DFT results

formula & space group & theory & ħω_p [eV] & rms band velocity at the Fermi level [×10⁵ m/s] & product of resistivity and mean free path [×10⁻¹⁶ Ω m²] & ħω_p,min [eV] & highest plasma frequency ωp in any direction [eV] & resistivity–mean free path product along the best axis [×10⁻¹⁶ Ω m²] \\
\hline
hexagonal B₆WZr₂ & P6/mmm & r²SCAN & 6.37 & 7.56 & 9.58 & 6.25 & 6.43 & 9.57 \\